{"compound": "tetragonal ZrTi2Ru3 intermetallic", "space_group": "P4/mmm", "method": "PET-OMAD-S (machine-learned potential)", "elastic constant C44 [GPa]": 69.76, "Poisson's ratio (Hill average)": 0.305, "longitudinal speed of sound in a polycrystal [km/s]": 5.900, "transverse speed of sound in a polycrystal [km/s]": 3.125, "elastic Debye temperature [K]": 421.4}
{"compound": "cubic RbCsO (rubidium cesium oxide)", "space_group": "F-43m", "method": "GGA-PBEsol", "elastic constant C44 [GPa]": 0.40, "median energy of the optical transitions [eV]": 5.894, "Poisson's ratio (Hill average)": 0.391}
{"compound": "Ag2CuSbS4", "space_group": "I-4", "method": "GGA-PBEsol", "elastic constant C44 [GPa]": 23.45, "Poisson's ratio (Hill average)": 0.382, "longitudinal speed of sound in a polycrystal [km/s]": 4.244, "transverse speed of sound in a polycrystal [km/s]": 1.854, "elastic Debye temperature [K]": 223.5}
{"compound": "YTiS", "space_group": "P4/nmm", "method": "MACE-MPA-0 (machine-learned potential)", "elastic constant C44 [GPa]": 43.88, "Poisson's ratio (Hill average)": 0.253}
{"compound": "rhombohedral Ti2Fe3P2 (titanium iron phosphide)", "space_group": "R3m", "method": "PET-OMat-S (machine-learned potential)", "elastic constant C44 [GPa]": 110.6, "Poisson's ratio (Hill average)": 0.274, "longitudinal speed of sound in a polycrystal [km/s]": 7.409, "transverse speed of sound in a polycrystal [km/s]": 4.132, "elastic Debye temperature [K]": 595.9}
{"compound": "rhombohedral Ag2PtF6 (silver platinum fluoride)", "space_group": "R-3", "method": "PET-MAD-S 1.6 (machine-learned potential)", "elastic constant C44 [GPa]": 9.37, "Poisson's ratio (Hill average)": 0.371, "longitudinal speed of sound in a polycrystal [km/s]": 2.472, "transverse speed of sound in a polycrystal [km/s]": 1.120, "elastic Debye temperature [K]": 154.9}
{"compound": "rhombohedral Ag3TiF7 (silver titanium fluoride)", "space_group": "R3m", "method": "PET-MAD-S 1.6 (machine-learned potential)", "elastic constant C44 [GPa]": 18.17, "Poisson's ratio (Hill average)": 0.373, "longitudinal speed of sound in a polycrystal [km/s]": 3.947, "transverse speed of sound in a polycrystal [km/s]": 1.774, "elastic Debye temperature [K]": 252.4}
{"compound": "tetragonal Sc3Ru2Cd intermetallic", "space_group": "P4/mmm", "method": "PET-OMAD-S (machine-learned potential)", "elastic constant C44 [GPa]": 49.47, "Poisson's ratio (Hill average)": 0.295, "longitudinal speed of sound in a polycrystal [km/s]": 4.955, "transverse speed of sound in a polycrystal [km/s]": 2.670, "elastic Debye temperature [K]": 341.3}
{"compound": "cubic TiNi2Pb intermetallic", "space_group": "Fm-3m", "method": "HSE", "elastic constant C44 [GPa]": 64.89, "Poisson's ratio (Hill average)": 0.382}
{"compound": "hexagonal Zr4O2SbS", "space_group": "P-6m2", "method": "SevenNet-0 (machine-learned potential)", "elastic constant C44 [GPa]": 38.87, "Poisson's ratio (Hill average)": 0.370, "longitudinal speed of sound in a polycrystal [km/s]": 5.256, "transverse speed of sound in a polycrystal [km/s]": 2.390, "elastic Debye temperature [K]": 319.5}
{"compound": "trigonal Al4P3As", "space_group": "P3m1", "method": "GFN1-xTB (tight binding)", "elastic constant C44 [GPa]": 28.54, "Poisson's ratio (Hill average)": 0.284, "Vickers hardness (empirical estimate) [GPa]": 5.258, "longitudinal speed of sound in a polycrystal [km/s]": 6.580, "transverse speed of sound in a polycrystal [km/s]": 3.613, "elastic Debye temperature [K]": 431.5}
{"compound": "cubic Hf2RuZn intermetallic", "space_group": "Fm-3m", "method": "GGA-PBEsol", "elastic constant C44 [GPa]": 56.81, "Poisson's ratio (Hill average)": 0.364, "longitudinal speed of sound in a polycrystal [km/s]": 4.249, "transverse speed of sound in a polycrystal [km/s]": 1.962, "elastic Debye temperature [K]": 255.6}
{"compound": "trigonal ZrTi4MoN6 (zirconium titanium molybdenum nitride)", "space_group": "P3m1", "method": "PET-OMAD-S (machine-learned potential)", "elastic constant C44 [GPa]": 180.2, "Poisson's ratio (Hill average)": 0.287, "longitudinal speed of sound in a polycrystal [km/s]": 8.214, "transverse speed of sound in a polycrystal [km/s]": 4.492, "elastic Debye temperature [K]": 697.5}
{"compound": "BaCaCu2Si2", "space_group": "P-3m1", "method": "MACE-MPA-0 (machine-learned potential)", "elastic constant C44 [GPa]": 28.56, "Poisson's ratio (Hill average)": 0.268, "longitudinal speed of sound in a polycrystal [km/s]": 4.356, "transverse speed of sound in a polycrystal [km/s]": 2.454, "elastic Debye temperature [K]": 287.1}
{"compound": "IrCuGa4", "space_group": "P4/mmm", "method": "PET-OMAD-S (machine-learned potential)", "elastic constant C44 [GPa]": 28.97, "Poisson's ratio (Hill average)": 0.387, "longitudinal speed of sound in a polycrystal [km/s]": 3.984, "transverse speed of sound in a polycrystal [km/s]": 1.712, "elastic Debye temperature [K]": 226.9}
{"compound": "trigonal AlIn5N4As2", "space_group": "P3m1", "method": "GGA-PBEsol", "elastic constant C44 [GPa]": 25.28, "Poisson's ratio (Hill average)": 0.331, "Vickers hardness (empirical estimate) [GPa]": 5.652, "longitudinal speed of sound in a polycrystal [km/s]": 4.919, "transverse speed of sound in a polycrystal [km/s]": 2.474, "elastic Debye temperature [K]": 313.7}
{"compound": "cubic HfTaMo2 intermetallic", "space_group": "Fm-3m", "method": "GGA-PBEsol", "elastic constant C44 [GPa]": 46.93, "Drude plasma energy (mean over directions) [eV]": 8.255, "resistivity times mean free path, ρλ (mean over directions) [10⁻¹⁶ Ω m²]": 4.944, "Poisson's ratio (Hill average)": 0.375, "longitudinal speed of sound in a polycrystal [km/s]": 4.569, "transverse speed of sound in a polycrystal [km/s]": 2.041}
{"compound": "tetragonal Y5RuAl4 intermetallic", "space_group": "P4/mmm", "method": "PET-MAD-S 1.6 (machine-learned potential)", "elastic constant C44 [GPa]": 56.69, "Poisson's ratio (Hill average)": 0.240, "longitudinal speed of sound in a polycrystal [km/s]": 5.085, "transverse speed of sound in a polycrystal [km/s]": 2.974, "elastic Debye temperature [K]": 346.9}
{"compound": "rhombohedral Mg2CdZnSe4 (magnesium cadmium zinc selenide)", "space_group": "R3m", "method": "SevenNet-l3i5 (machine-learned potential)", "elastic constant C44 [GPa]": 14.73, "Poisson's ratio (Hill average)": 0.336, "longitudinal speed of sound in a polycrystal [km/s]": 4.062, "transverse speed of sound in a polycrystal [km/s]": 2.020, "elastic Debye temperature [K]": 225.1}
{"compound": "rhombohedral MgHg3ZnS5 (magnesium mercury zinc sulfide)", "space_group": "R3m", "method": "MACE-MPA-0 (machine-learned potential)", "elastic constant C44 [GPa]": 15.59, "Poisson's ratio (Hill average)": 0.351, "longitudinal speed of sound in a polycrystal [km/s]": 3.650, "transverse speed of sound in a polycrystal [km/s]": 1.751, "elastic Debye temperature [K]": 200.7}
{"compound": "tetragonal K3Au2I (potassium gold iodide)", "space_group": "P4/mmm", "method": "SevenNet-0 (machine-learned potential)", "elastic constant C44 [GPa]": 6.44, "Poisson's ratio (Hill average)": 0.284, "longitudinal speed of sound in a polycrystal [km/s]": 2.216, "transverse speed of sound in a polycrystal [km/s]": 1.217, "elastic Debye temperature [K]": 122.9}
{"compound": "tetragonal NbNi2Ag intermetallic", "space_group": "P4/mmm", "method": "MACE-MPA-0 (machine-learned potential)", "elastic constant C44 [GPa]": 75.69, "Poisson's ratio (Hill average)": 0.339, "longitudinal speed of sound in a polycrystal [km/s]": 4.672, "transverse speed of sound in a polycrystal [km/s]": 2.306, "elastic Debye temperature [K]": 315.0}
{"compound": "TaNi4", "space_group": "I4/m", "method": "EAM (force field)", "elastic constant C44 [GPa]": 117.0, "Poisson's ratio (Hill average)": 0.322, "longitudinal speed of sound in a polycrystal [km/s]": 5.205, "transverse speed of sound in a polycrystal [km/s]": 2.667, "elastic Debye temperature [K]": 392.1}
{"compound": "tetragonal Au2SbCuIn2", "space_group": "P-4m2", "method": "SevenNet-l3i5 (machine-learned potential)", "elastic constant C44 [GPa]": 1.91, "Poisson's ratio (Hill average)": 0.477}